DFT results

harmonic transition-state theory on RPBE//rev-vdW-DF2 run on reaction Cu(acac)2* → Cu(acac)* + acac* on Al-terminated θ-CuAl2(001) precovered with 5.5 CH3 per nm², 1.83 nm² cell, acac: acetylacetonate (remark: a bond is so stretched that an adsorbate may be little more than its pieces; the layer rearranges into a higher form than its reference, and a lower one may exist; the saddle has no imaginary mode on a rigid slab; the surface itself rearranges; may be too fast, as any rise to the separated fragments isn't counted; the reactant is unbound in this method, so this means little) finished: log10 of the forward rate constant in s⁻¹ (200 °C) = 7.8, log10 of the forward rate constant in s⁻¹ (300 °C) = 8.7, log10 of the forward rate constant in s⁻¹ (400 °C) = 9.3
ωB97M-V/SMD//B3LYP-D4 run on aqueous GeH2(OH)-SiH3 + OH⁻ reaction (Ge–Si cleavage, SiGe cluster model), 3 extra explicit H2O, [etchant] = 1 M, associative pathway (remark: this method missed its lab check; ωB97M-V's barriers for Ge and SiGe are far above those from measured etch rates) finished: gas-phase electronic part of the Gibbs energy barrier at 25 °C = -38.5 kJ/mol, continuum solvation part of the Gibbs energy barrier at 25 °C = 69.0 kJ/mol, zero-point part of the Gibbs energy barrier at 25 °C = 9.1 kJ/mol, thermal enthalpy part of the Gibbs energy barrier at 25 °C = 0.7 kJ/mol, entropic (-TΔS) part of the Gibbs energy barrier at 25 °C = 47.2 kJ/mol
r²SCAN run on monoclinic ZrO2 (space group P21/c), C on O's site next to Ge on Zr's site, charge -2, on the O site with 4 Zr at 2.15 to 2.27 Å (remark: such values missed their lab check, which had only other elements) finished: initial-state Zr 3d binding-energy shift from the perfect crystal (one atom 2.8 Å from the defect's centre) = -0.98 eV, initial-state Zr 3d binding-energy shift from the perfect crystal (one atom 2.9 Å from the defect's centre, the lower in value of 2 sorts there) = -1.00 eV, initial-state Zr 3d binding-energy shift from the perfect crystal (one atom 2.9 Å from the defect's centre, the higher in value of 2 sorts there) = -0.63 eV, initial-state Zr 3d binding-energy shift from the perfect crystal (one atom 3.9 Å from the defect's centre, the lower in value of 2 sorts there) = -0.57 eV, initial-state Zr 3d binding-energy shift from the perfect crystal (one atom 3.9 Å from the defect's centre, the higher in value of 2 sorts there) = -0.50 eV
HISS run on a Ge dangling bond (backed by three Ge) near the interface of GeO2 on Ge(001), 1.5 Å into the Ge from interface 2, Fermi level at the VBM of Ge, against H2 molecules (remark: one site in one model; not checked against measurements) finished: formation energy from the H-passivated site (charge +1) = 1.35 eV, formation energy from the H-passivated site (charge 0) = 0.92 eV, formation energy from the H-passivated site (charge -1) = 1.20 eV
RPBE//r2SCAN+rVV10 run on Pt(110) slab, initially bare, with Cl surface coverage of 13.8 atoms per square nanometre, removal of one surface atom as PtCl4(g), 0.87 nm² surface cell (remark: not checked against measurements; a rebuilt layer, which a real surface needn't reach; an upper bound) finished: removal energy (at the easiest site found, with any ligands taken from the surface) = 0.77 eV
LAK run on Si substituting for Ti in an orthorhombic Hf0.5Zr0.5O2 capacitor with TiN(111) electrodes and 5.6 additional O atoms per nm², outermost electrode layer at interface 1, site coordinated by 3 N + 3 O, 6.3×10¹³ cm⁻² (remark: one site in one model; not checked against measurements) finished: formation energy at the electrode's Fermi level (against Si and hcp Ti) = 4.14 eV
r2SCAN+rVV10 run on rock salt GaN with Sc on 29.2% of the cation sites, stress-free, one quasi-random Ga34Sc14N48 cell finished: effective coordination number of Ga = 5.9, mean bond length of Ga = 2.128 Å, effective coordination number of Sc = 5.9, mean bond length of Sc = 2.193 Å, effective coordination number of N = 5.9, mean bond length of N = 2.145 Å
PBEsol on HSE06 geometries run on α-quartz SiO2, substitutional nitrogen on the oxygen site, defect charge 0, electron spin 1/2, point symmetry ~C1 finished: net spin on all the N atoms = 0.81 electrons, net spin on all the O atoms = 0.17 electrons, net spin on all the Si atoms = 0.02 electrons
LDA run on C-doped monoclinic ZrO2 (P21/c) with 3.12% of cation sites substituted, fully relaxed, single Zr31CO64 SQS (remark: not checked against measurements) finished: calculated band gap (counting any defect levels) = 3.6 eV
HSE06 ΔSCF on r2SCAN+rVV10 geometries run on TiO2(001) (anatase, hydroxylated, terminal OH at 4.7 nm⁻²), Cl atom (in Cl3Hf; bonded to Hf; Cl-Hf 2.34 Å) of the adsorbed product of the step O-H* + HfCl4 → O-HfCl3* + HCl, adsorbed at an areal density of 0.78/nm² (remark: not checked against measurements; the real surface's full reconstruction is left out; the product may have lower forms) finished: core-level Cl 2p3/2 binding-energy shift (relative to Cl bonded to Hf in gaseous HfCl4) = -1.57 eV
r²SCAN run on β-Ga2O3 (C2/m) with Zr on 2.5% of the Ga sites (9.5×10²⁰ cm⁻³), periodic array of neutral dopants, site beside 6 O, at the undoped r2SCAN lattice, no spin-orbit coupling (remark: the same calculation in HSE06 missed its lab check) finished: calculated change in the band gap on doping (between the host-like band edges) = 0.080 eV
LAK on r2SCAN geometries run on In-Ga-Zn oxide (amorphous, 3:1:1 metal atomic ratio), In atom (bonded to 5 O; to 6 O without the defect; 2.76 Å from the defect) at an O vacancy (charge 0; the missing O was bonded to 3 In and 1 Ga; nearest metals In at 1.7 Å, Ga at 1.7 Å, In at 2.6 Å, In at 2.8 Å and In at 3.5 Å) (remark: such values missed their lab check, which had only other elements; a learned potential made the glass) finished: quadrupole coupling C_Q of ¹¹⁵In = 301 MHz